r²SCAN+rVV10 run on BeIBr [No. 46] finished: cell volume per atom = 30.9 Å3/atom